DFT results

Within r²SCAN, the recoil ejection of GeH from the surface of H/Ge(100)-(2×1) (two H per dimer, one on each atom) (kick 25° from the outward normal at a random open azimuth to the group GeH as a whole, which has 3 Ge-Ge bonds to the surface and whose Ge lies 1.45 Å below the highest atom, 1.28 nm² cell at 0 K) (remark: Bader's method divides the host's own bonds unreliably) is found to have a net atomic charge from Bader analysis of the Ge atom about to be kicked of 0.28 e and a pre-recoil average Bader net charge of the germanium atoms bonded to it of 0.09 e.